Simulation summary

We ran r2SCAN+rVV10 on a free-standing brookite TiO2(210) slab with 3 cation layers (clean slab, indexed to a 9.2 × 5.4 × 5.1 Å bulk cell) (remark: not checked against measurements) and found that its surface stress f along the 5.12 Å cell axis (f > 0 for tension) is -2.88 N/m, its surface stress f_⊥ (perpendicular to the 5.12 Å cell edge, positive for tension) is 0.16 N/m and its magnitude of the surface stress f_xy (x along the 5.12 Å cell edge) is 0.00 N/m.